[r²SCAN+rVV10] pristine Ru(0001) slab, band of the antisymmetric C-H stretch of CH3 bonded to In (4 modes per cell) at the reacting site after the step InMe3 → InMe2* + Me*, cell area 1.0 nm² (remark: such values missed their lab check in r2SCAN+rVV10; the product may have lower forms): harmonic wavenumber of the lowest mode in the band = 3117 cm⁻¹, position of the band's highest-lying mode in the harmonic approximation = 3124 cm⁻¹
[r²SCAN+rVV10] H-passivated Si(100)-2×1 surface made up of H–Si–Si–H dimers, band of the symmetric C-H stretch of CH3 bonded to C (4 modes per cell) at the reacting site after the step Si-H* + Ir(acac)3 → Si-Ir(acac)2* + Hacac, cell area 1.2 nm² (remark: the product may have lower forms): harmonic wavenumber of the lowest mode in the band = 3018 cm⁻¹, position of the band's highest-lying mode in the harmonic approximation = 3029 cm⁻¹
[r²SCAN+rVV10] SiO2(101) (α-cristobalite, 4.9 single silanols/nm²), band of the Si-O stretch of OH bonded to Si (mixed with the bend of OH bonded to Si; motion of the slab's own bonds; 5 modes per cell) at the reacting site before the step O-H* + Ir(EtCp)(cod) → O-Ir(cod)* + EtCpH (cod = 1,5-cyclooctadiene), cell area 1.6 nm² (remark: such values missed their lab check in r2SCAN+rVV10): harmonic wavenumber of the lowest mode in the band = 891 cm⁻¹, position of the band's highest-lying mode in the harmonic approximation = 957 cm⁻¹
[r²SCAN+rVV10] hydroxylated (-111) surface of monoclinic HfO2 with 2.3 terminal OH/nm² and 2.3 bridging OH/nm², band of the bend of OH bonded to two Hf (the 3rd highest in wavenumber of 5 such; 2 modes per cell) at the reacting site after the step O-H* + TiCl4 → O-TiCl3* + HCl, cell area 1.3 nm² (remark: such values missed their lab check in r2SCAN+rVV10; the product may have lower forms): harmonic wavenumber of the lowest mode in the band = 919 cm⁻¹, position of the band's highest-lying mode in the harmonic approximation = 926 cm⁻¹
[r²SCAN+rVV10] Ir(111), with a quarter layer of O in fcc hollows (2×2), band of the C-H stretch of CH2 bonded to two C (the highest in wavenumber of 3 such; 2 modes per cell) at the reacting site after the step Ru(EtCp)2 → C14H17Ru* + H* (Ru(EtCp)2 dissociates at a C-H bond of an ethyl's CH3), 1.0 nm² cell (remark: such values missed their lab check in r2SCAN+rVV10; the product may have lower forms): harmonic wavenumber of the lowest mode in the band = 2999 cm⁻¹, position of the band's highest-lying mode in the harmonic approximation = 3009 cm⁻¹
[r²SCAN+rVV10] β-Si3N4(0001) surface terminated with 6.0 NH2 and 6.0 NH per nm², band of the rock of NH2 bonded to Si (mixed with the antisymmetric Si-N stretch of NH bonded to two Si; 2 modes per cell) at the reacting site before the step N-H* + SiH3(NiPr2) → N-SiH3* + HNiPr2, cell area 1.5 nm² (remark: such values missed their lab check in r2SCAN+rVV10; less sure, as it couples to atoms that were held): harmonic wavenumber of the lowest mode in the band = 883 cm⁻¹, position of the band's highest-lying mode in the harmonic approximation = 890 cm⁻¹
[r²SCAN+rVV10] hydroxylated α-Al2O3(0001) (15.3 bridging OH/nm²), band of the bend of OH bonded to two Al (mixed with the Si-O stretch of O bonded to two Al and Si; the higher in wavenumber of 2 such; 7 modes per cell) at the reacting site before the step O-SiMe3* + ZnEt2 → O-ZnEt* + SiMe3Et (earlier: SiMe3(NMe2) binds at O-H and loses NMe2 as HNMe2), cell area 1.4 nm² (remark: such values missed their lab check in r2SCAN+rVV10): harmonic wavenumber of the lowest mode in the band = 895 cm⁻¹, position of the band's highest-lying mode in the harmonic approximation = 965 cm⁻¹, ν̃_harm (E ⊥ surface) = 944 cm⁻¹, infrared absorption wavenumber (harmonic approx., in-plane field) = 919 cm⁻¹
[r²SCAN+rVV10] pristine Rh(111) slab, band of the umbrella of CH3 bonded to Si (3 modes per cell) at the reacting site after the step SiMe3(NMe2) → SiMe3* + NMe2*, cell area 1.0 nm² (remark: such values missed their lab check in r2SCAN+rVV10; the product may have lower forms): harmonic wavenumber of the lowest mode in the band = 1230 cm⁻¹, position of the band's highest-lying mode in the harmonic approximation = 1244 cm⁻¹